{"compound": "monoclinic Ge2SiN4", "space_group": "Cc, No. 9", "system": "at a pressure of 8 GPa", "method": "GGA-PBEsol", "mean electron mass [electron masses]": 0.34}
{"compound": "SrZrO3", "space_group": "Amm2", "method": "GLLB-SC", "mean electron mass [electron masses]": 0.80}
{"compound": "orthorhombic BaPbSn2O6", "space_group": "Amm2, No. 38", "system": "under biaxial strain of -1% in the (001) plane", "method": "GGA-PBEsol", "mean electron mass [electron masses]": 0.24}
{"compound": "monoclinic Pb3ZnS2Se2", "space_group": "Cm, No. 8", "method": "GGA-PBEsol", "mean electron mass [electron masses]": 0.33}
{"compound": "orthorhombic HfGeO4", "space_group": "Pnc2, No. 30", "method": "LAK", "mean electron mass [electron masses]": 0.53}
{"compound": "Ge5SiN8", "space_group": "R-3m", "method": "RPBE", "mean electron mass [electron masses]": 0.21}
{"compound": "monoclinic Cd4SiS6", "space_group": "Cc, No. 9", "system": "+3% shear deformation between [010] and [001]", "method": "GGA-PBEsol", "mean electron mass [electron masses]": 0.18}
{"compound": "rhombohedral Zn2HfSiO6", "space_group": "R3, No. 146", "method": "optB86b-vdW", "mean electron mass [electron masses]": 0.35}